At the r²SCAN level, MoRuGe (space group P-6m2) shows a θ<sub>D</sub>^el of 419.9 K.